DFT results

a-HfO2 with an OH site density of 6.7 sites/nm², reaction O-H* + HfCl4 → O-HfCl3* + HCl at a full inhibitor layer of hexafluoroacetylacetone (enol) (bound by Hhfac + OH* → C5HO2F6* + H2O; 2.5 per nm²), less one molecule per cell,, 1.19 nm² surface unit cell, gas-phase pressure of 10 Pa / transition-state theory on optB88-vdW//r²SCAN+rVV10 (remark: not checked against measurements; one patch of a glass that a learned potential made; the reference layer relaxed to a lower form; with estimated vibrations) / log10 of the net rate per site in s⁻¹ at 150 °C, ignoring competing reactions: 4.1 / log10 of the net rate per site in s⁻¹ at 250 °C, ignoring competing reactions: 4.1 / log10 of the net rate per site in s⁻¹ at 350 °C, ignoring competing reactions: 4.1